- Ni2SnTe2 (P6_3/mmc, No. 194): r2SCAN+rVV10 interband contribution to ε2 at 3 eV 13, interband contribution to ε2 at 5 eV 8.6
- WPd6Al (P4/mmm, No. 123): r2SCAN meta-GGA interband contribution to ε2 at 3 eV 18, interband contribution to ε2 at 5 eV 6.6
- Sr2Zn3Ga4Ge (P-4m2, No. 115): r2SCAN meta-GGA interband contribution to ε2 at 0.5 eV 76, interband contribution to ε2 at 0.75 eV 40, interband contribution to ε2 at 1 eV 23, interband contribution to ε2 at 1.25 eV 16, interband contribution to ε2 at 1.5 eV 21, interband contribution to ε2 at 2 eV 20
- MgZrPt (Pnma): r2SCAN meta-GGA interband contribution to ε2 at 0.5 eV 64, interband contribution to ε2 at 0.75 eV 45, interband contribution to ε2 at 1 eV 39, interband contribution to ε2 at 1.25 eV 21, interband contribution to ε2 at 1.5 eV 15, interband contribution to ε2 at 2 eV 14
- BaCrCoP2 (I-4m2): r2SCAN meta-GGA interband contribution to ε2 at 3 eV 8.1, interband contribution to ε2 at 5 eV 8.7
- Zr6NbZn (Fmmm, No. 69): r2SCAN meta-GGA interband contribution to ε2 at 3 eV 16, interband contribution to ε2 at 5 eV 8.0
- HfMnCo4 (F-43m, No. 216): r2SCAN meta-GGA interband contribution to ε2 at 3 eV 16, interband contribution to ε2 at 5 eV 9.4
- Ba4Pt2Ag5 (P2/m): r2SCAN meta-GGA interband contribution to ε2 at 0.5 eV 33, interband contribution to ε2 at 0.75 eV 32, interband contribution to ε2 at 1 eV 17, interband contribution to ε2 at 1.25 eV 17, interband contribution to ε2 at 1.5 eV 15, interband contribution to ε2 at 2 eV 11
- NbPd7 (I4/mmm, No. 139): r2SCAN meta-GGA interband contribution to ε2 at 3 eV 18, interband contribution to ε2 at 5 eV 6.1
- rutile NbO2: r2SCAN meta-GGA interband contribution to ε2 at 3 eV 0.12, interband contribution to ε2 at 5 eV 5.7
- LaMg2Zn3 (P6/mmm, No. 191): r2SCAN meta-GGA interband contribution to ε2 at 3 eV 10, interband contribution to ε2 at 5 eV 4.2
- La6P5Se (C2/m): r2SCAN+rVV10 interband contribution to ε2 at 0.5 eV 0.20, interband contribution to ε2 at 0.75 eV 0.07, interband contribution to ε2 at 1 eV 0.03, interband contribution to ε2 at 1.25 eV 0.21, interband contribution to ε2 at 1.5 eV 2.8, interband contribution to ε2 at 2 eV 6.8
- Sr2Ag4AuZn3 (P-4m2, No. 115): r2SCAN meta-GGA interband contribution to ε2 at 0.5 eV 53, interband contribution to ε2 at 0.75 eV 41, interband contribution to ε2 at 1 eV 39, interband contribution to ε2 at 1.25 eV 23, interband contribution to ε2 at 1.5 eV 17, interband contribution to ε2 at 2 eV 12
- ZrZn2Al5 (I4/mmm, No. 139): r2SCAN meta-GGA interband contribution to ε2 at 0.5 eV 76, interband contribution to ε2 at 0.75 eV 70, interband contribution to ε2 at 1 eV 63, interband contribution to ε2 at 1.25 eV 57, interband contribution to ε2 at 1.5 eV 42, interband contribution to ε2 at 2 eV 27
- LaMgPd2Ga2 (P-3m1, No. 164): r2SCAN meta-GGA interband contribution to ε2 at 0.5 eV 57, interband contribution to ε2 at 0.75 eV 41, interband contribution to ε2 at 1 eV 27, interband contribution to ε2 at 1.25 eV 19, interband contribution to ε2 at 1.5 eV 21, interband contribution to ε2 at 2 eV 14
- Zr2Co3Si4 (Cmce, No. 64): r2SCAN meta-GGA interband contribution to ε2 at 0.5 eV 55, interband contribution to ε2 at 0.75 eV 37, interband contribution to ε2 at 1 eV 34, interband contribution to ε2 at 1.25 eV 28, interband contribution to ε2 at 1.5 eV 23, interband contribution to ε2 at 2 eV 15